[r²SCAN+D3(BJ)-ATM+SOC] Xe (xenon) (space group P6_3/mmc), at 1.5 GPa: hole mass (harmonic mean over directions) = 0.992 m_e
[TASK] Sr2CrTaO6 (space group P4/mbm), ferromagnetic (100) planes stacked antiferromagnetically: theoretical smallest direct gap = 1.601 eV
[r²SCAN] BaPtTeS6 (space group P312): elastic constant C13 = 31.35 GPa, elastic constant C33 = 55.42 GPa, elastic constant C44 = 17.83 GPa, Poisson's ratio (Hill average) = 0.334, longitudinal speed of sound in a polycrystal = 4.004 km/s, transverse speed of sound in a polycrystal = 2.000 km/s
[vdW-DF-cx] InGa6As5Bi2 (space group Imm2): density of states within about 0.4 eV of the Fermi level = 0.078 states/eV per atom
[r²SCAN] CaSrZn2Sn2 (space group P-3m1): volume = 26.6 Å³/atom
[BEEF-vdW] CaCu3Si2 (space group P6/mmm): density of states within about 0.2 eV of the Fermi level = 0.381 states/eV per atom
[HSE06+D3(BJ)] As3TeS2 (space group P-3m1) (remark: doubtful: it includes the strain energy of another functional's geometry): energy of formation = -0.04 eV/atom
[GGA-PBEsol] Sr4Ag3Ga (space group Pmm2): bulk modulus = 31 GPa